Simulation summary

At the RPA (VASP, k points: 12) level, chemisorbed O on 1 ML Tc/Pd(111) strained by +2% shows a O adsorption energy at 1/4 ML of -3.85 eV.
According to r2SCAN (VASP, free layers: 2, k points: 12, layers: 4), oxygen on a monolayer of Ag on Os(0001) at +1.6% strain has a O adsorption energy at 1/4 ML of -0.47 eV.
According to a tunnelling model on HSE06 + SOC, substitutional Ga on Si site 1 (2 Ge and 2 Si neighbors) in layer 1 of the a-Ti0.50(Si,Ge)0.50/Si0.5Ge0.5 interface (sample 13) has a log10 of the contact resistivity in Ω cm² of -8.94.
At the r2SCAN (VASP, on a learned potential's structure, cutoff ev: 450, mesh ang: 32, semicore: True) level, the C-decorated (10-11) grain boundary of Ru (interstitial site no. 1) shows a segregation energy per defect of -0.65 eV.
According to r²SCAN, the Al-doped a-Ti0.50(Si,Ge)0.50 contact on Si0.5Ge0.5 (sample 11, dopant on Si site 1 in the film, next to 2 Ge + 2 Si) has a volume added by the dopant of 3.98 Å³, an energy left once the dopant is taken out of 0.00013 eV and a volume change left once the dopant is taken out, in size of 0.29 Å³.
At the HSE06 + SOC level, Ga for Si in plane 2 (site 3, with 2 Ti and 4 Si as neighbours) at a contact of amorphous Ti0.50Si0.50 on Si, sample 14 shows a segregation energy from the bulk of -1.57 eV and a shift of the electron barrier of 0.140 eV.
According to a tunnelling model on HSE06 + SOC, substitutional As on Si site 1 (3 Ge and 1 Si neighbors) in layer 3 of the a-Ti0.50(Si,Ge)0.50/Si0.5Ge0.5 interface (sample 7) has a log10 of the contact resistivity in Ω cm² of -9.45.
At the HSE06 level, the Si⁰–Si²⁺–O diffusion pathway for fluorine in the -1 charge state at the interface between (001) silicon and SiO2 (model A, entry 22: Si–Si = 2.38 Å, Si–O–Si = 139°) shows a formation energy relative to the atom in crystalline Si and a host with the same charge of -1.22 eV, an energy change in the hop of -0.920 eV and a migration barrier of 0 eV.
At the r²SCAN level, the In-on-Si substitution with 4 Ti and 3 Si neighbours in the film of the a-Ti0.50Si0.50-on-Si contact (site 1, sample 3) shows a volume added by the dopant of 7.24 Å³, an energy left once the dopant is taken out of -0.00027 eV and a volume change left once the dopant is taken out, in size of 0.0074 Å³.
At the r2SCAN (our DFT code, on a learned potential's structure, mesh ang: 32) level, the Mo Σ9(221) GB with interstitial S at site 2 shows a segregation energy per defect of -2.88 eV.
At the HSE06 (VASP, on relaxed structures) level, Ge diffusion step via Si⁰–Si³⁺–O at the SiO2/Si(110) interface (model D, entry 12, d(Si–Si) = 2.36 Å, ∠Si–O–Si = 127°) shows a migration barrier of 3.93 eV.
At the r2SCAN (VASP, relaxed, arrangements: 3, force limit: 0.02, test path: True) level, Si hopping along Si¹⁺-Ge(for Si¹⁺)-O at a Si(111)/SiO2 interface, model A (entry 16: Si-Si 2.30 Å, Si-O-Si 135°) shows a migration barrier of 2.36 eV.